First-principles data

Compound & Symmetry & System & Method & Remark & Result \\
\hline
O-precovered Ru(0001) (0.25 ML, hcp hollows, 2×2 overlayer) & - & reaction H2S → SH* + H* (dissociative adsorption), surface supercell of 1.01 nm² & r²SCAN+rVV10 & not checked against measurements & reactant adsorption energy (negative if bound) -1.41 eV; energy of the product relative to the separated reactants -1.18 eV; reaction energy relative to the separated reactants, product at the best site found -1.95 eV \\
amorphous oxide of Ga and Zn in the atomic ratio 1:1 & - & Zn atom (neighbours O at 1.97, 2.01 and 2.11 Å; H at 1.66 Å; nearest metal Zn at 2.64 Å; 1.66 Å from the defect) at interstitial H (charge -1; as H on metal; nearest metals Zn at 1.7 Å, Zn at 1.9 Å, Zn at 2.3 Å, Zn at 2.8 Å and Zn at 3.0 Å) & LAK ΔSCF on r²SCAN geometries & not checked against measurements; a learned potential made the glass; usually not the lowest form at this charge; includes a lasting rearrangement of the glass; without the cell's charged background, about 0.2 eV higher per unit of positive charge & zinc 2p core-level binding energy minus its mean value in the film without defects 0.44 eV \\
gas-phase dissociative electron attachment e⁻ + InMe(acac) → InMe⁻ + acac & - & acac: acetylacetonato & ωB97M-V//ωB97X-D3(BJ) & not checked against measurements & minimum energy thermochemically required for the reaction at 0 K 2.27 eV \\
gas-phase reaction GaCl2(NHiPr) → GaCl2(NH2) + propene & - & - & ωB97M-V//PBE0-D3(BJ) & not checked against measurements & heat of reaction at 298 K (ΔH, negative if exothermic) 67.4 kJ mol⁻¹; reaction Gibbs free energy at 298 K and 1 bar 14 kJ mol⁻¹; reaction Gibbs free energy at 500 K and 1 bar -25 kJ mol⁻¹; reaction Gibbs free energy at 700 K and 1 bar -64 kJ mol⁻¹ \\
amorphous SiO2 with 4.1 OH per nm² & - & reaction [C4H12NSi]* + Ru(dmbd)(CO)3 → [C4H12NSi]Ru(dmbd)(CO)2* + CO (Ru(dmbd)(CO)3 = tricarbonyl(2,3-dimethylbutadiene)ruthenium) at a full inhibitor layer of bis(dimethylamino)dimethylsilane (bound by SiMe2(NMe2)2 + H* → SiC4H12N* + C2H7N; 2.1 per nm²), 1.45 nm² cell, gas at 10 Pa & transition-state theory on rev-vdW-DF2//r²SCAN+rVV10 & not checked against measurements; an unconfirmed saddle; one patch of a glass that a learned potential made; the slab has a lower form; with estimated vibrations & log10 of the net rate per site in s⁻¹ at 150 °C, ignoring competing reactions -18.2; log10 of the net rate per site in s⁻¹ at 250 °C, ignoring competing reactions -15.4; log10 of the net rate per site in s⁻¹ at 350 °C, ignoring competing reactions -13.5 \\
monoclinic ZrO$_2$($\bar{1}$11), hydroxylated (4.5 bridging OH per nm²) & - & MoO2Cl2 adsorbed, supercell area of 1.33 nm² & transition-state theory on rev-vdW-DF2//r²SCAN+rVV10 & not checked against measurements; includes a rearrangement of the surface & activation energy of non-dissociative desorption at 250 °C (Arrhenius) 2.12 eV; log10 of the first-order rate constant for molecular desorption in s⁻¹ at 150 °C -7.3; log10 of the first-order rate constant for molecular desorption in s⁻¹ at 250 °C -2.5; log10 of the first-order rate constant for molecular desorption in s⁻¹ at 350 °C 0.8; log10 of the first-order rate constant for molecular desorption in s⁻¹ at 450 °C 3.2 \\
amorphous InGaZnO4 (cooled at 3 K/ps) & - & O atom (bonded to 1 In and 2 Ga at 1.86 to 2.12 Å), defect-free, quenched sample 3 & LAK on r²SCAN geometries & such values missed their lab check; a learned potential made the glass & ¹⁷O C_Q 4.56 MHz \\
β-trisilicon tetranitride & - & vacancy–germanium defect pair ($\mathrm{Vac_{N}}$–$\mathrm{Ge_{Si}}$), at the N site with 3 Si neighbors (average distance 1.74 Å), spin moment 1 μB in the -2 charge state and 0 μB in the -3 charge state, with the -3 charge state in a metastable structure & HSE06 hybrid DFT & such energies were too low in their lab check & optical ionization energy (vertical) for electron detrapping from charge -3 1.96 eV; E$_{em}$ for hole capture at q = -3 (vertical, if radiative) 3.81 eV \\
cobalt monosilicide & P2$_1$3 & isolated [111] nanowire with a diameter of 0.42 nm, made, wire stoichiometry Co$_5$Si$_5$, 10 atoms in the 1D unit cell & r2SCAN meta-GGA & this method missed its lab check on elements' work functions; partly reconstructed from the ideal cut; magnetic here, unlike the bulk, perhaps spuriously & work function 4.67 eV \\
interstitial oxygen near the interface between amorphous SiO$_2$ and amorphous InGaZnO$_4$ in model 2 & - & at a depth of 1.1 Å in amorphous InGaZnO$_4$ from interface 2, first shell of 2 In + 1 Zn for defect charge +2 and 2 In + 1 Zn for -2 & HISS & one site in one model; the defect moves or rebonds away from this site; not converged with the cell's size; the same calculation in HSE06 missed its lab check & effective correlation energy U_eff at charge state 0 1.04 eV; effective correlation energy U_eff at charge state -1 -0.66 eV \\
HCl adsorbate on the Co/Si-terminated CoSi$_2$(110) facet & - & - & optB88-vdW//rev-vdW-DF2 & the same calculation in rev-vdW-DF2 missed its lab check & adsorption energy, with more negative values meaning stronger binding -0.31 eV \\
polar orthorhombic (Pca21) ZrO2 with Sr on 3.12% of the cation sites and Ta on 6.25% of the cation sites & - & stress-free, one quasi-random Zr29Ta2SrO64 cell, single domain, axis 1 the long one and 3 along the polarization as counted from fluorite & GGA-PBEsol & not checked against measurements & elastic stiffness constant C$_{44}$ 79 GPa; elastic stiffness constant C$_{55}$ 81 GPa; elastic stiffness constant C$_{66}$ 117 GPa \\